PBEsol predicts that high-temperature V3O5 (space group C2/c) (-1% biaxial strain in the (001) plane) has a magnetic moment per atom of 0.60 Bohr magnetons per atom.
PBE predicts that TiHfMo2O8 (space group Immm) (in the Zr2HfTiO8 lattice) has a magnetic moment per atom of 0.33 Bohr magnetons per atom.
HSE06 predicts that ReWSe2Te2 (space group P3m1) has a magnetic moment per atom of 0.17 Bohr magnetons per atom.
PBE gives LaGdO3 (space group P3m1) (+2% biaxial strain in the (0001) plane) a magnetic moment per atom of 1.40 Bohr magnetons per atom.
PBE predicts that NaVOH3 (space group P-1) (on the lattice of NaNbOH3) has a magnetic moment per atom of 0.17 Bohr magnetons per atom.
PBE predicts that CaPbCrNbO6 (space group F-43m) has a magnetic moment per atom of 0.30 Bohr magnetons per atom.
RPBE predicts that CuGaO2 (copper gallium oxide) (space group P3m1) has a magnetic moment per atom of 0.04 Bohr magnetons per atom.
HSE06 gives VAgKF6 (space group F-43m) a magnetic moment per atom of 0.11 Bohr magnetons per atom.
PBE gives CuNi2Co (space group P-6m2) a magnetic moment per atom of 0.72 Bohr magnetons per atom.
LAK predicts that VOCl (vanadium(III) oxide chloride) (space group Pmmn) (biaxial ε∥ = -0.8%, (001) plane) has a magnetic moment per atom of 0.67 Bohr magnetons per atom.
PBEsol predicts that a sheet of FeCrO4 (-3% uniaxial strain in its plane, at right angles to a shortest lattice vector) has a magnetic moment per atom of 0.66 Bohr magnetons per atom.
WC predicts that In2NiCo (space group P4/mmm) (biaxial ε∥ = +2%, (100) plane) has a magnetic moment per atom of 0.11 Bohr magnetons per atom.